Calculated properties

[hybrid DFT (HSE06)] zincblende GaAs (F-43m), Cr incorporated on the Ga sublattice, charge 0, spin 3/2, about C3v symmetry, nucleus: As with 4 Ga at 2.45 Å, 6.14 Å from the atom with the most spin, mean of 3 alike: quadrupole coupling constant e²qQ/h of ⁷⁵As = -3.55 MHz, quadrupolar asymmetry parameter ηQ = 0.58, site spin magnetisation (Voronoi-cell integration) = 0.002 electrons, atomic s spin population ρs (PAW sphere) = 0.001 electrons
[r²SCAN on HSE06 geometries] rutile GeO2 (P42/mnm), As incorporated on the Ge sublattice complexed with a Ge vacancy, charge -2, spin 1/2, about C1 symmetry, nucleus: As with 6 O at 1.71 to 1.93 Å, part of the defect, 4.41 Å from the atom with the most spin: quadrupole coupling constant e²qQ/h of ⁷⁵As = 72.1 MHz, site spin magnetisation (Voronoi-cell integration) = 0.000 electrons